We ran PBEsol ΔSCF on HSE06+D3(BJ) geometries on a W atom (bonded to 1 H at 1.86 Å and 5 Se at 2.50 to 2.53 Å; bonded to the added H; 3.1 Å into the monolayer WSe2 from the other interface) at a Se vacancy with added 2 H (charge -1; spin moment 1 μB; 2.0 Å into the monolayer WSe2 from the interface) in a stack of monolayer WSe2 capped with amorphous HfO2 (remark: atoms' shifts narrowly missed their lab check; one small model of the interface; the mean of any spin-split line) and found that its core-level W 4f binding-energy shift (relative to the mean line inside the monolayer WSe2 without the defect) is -0.47 eV.